Computed values

Crystal	System	Method	Remark	Bader charge of the reacting N atom at the transition state [e]	Bader charge of the reacting Mo atom at the transition state [e]	Bader charge of the reacting C atom at the transition state [e]
NH₂/NH-terminated amorphous Si₃N₄ (4.3 NH₂/nm², 4.3 NH/nm²)	reaction Mo(cht)(CO)3 → Mo(cht)(CO)2* + CO (Mo(cht)(CO)3 = tricarbonyl(cycloheptatriene)molybdenum), cell footprint 1.16 nm²	r²SCAN+rVV10	one patch of a glass that a learned potential made; the slab has a lower form	-1.91	1.43	1.02